{"formula": "TaNbMoWSe8", "sg": "Pm", "xc": "vdW-DF2", "remark": "doubtful: it includes the strain energy of another functional's geometry", "excess enthalpy over a mechanical mixture of Pm Nb2MoWSe8 and Pm Ta2MoWSe8 [meV atom⁻¹]": -2.330}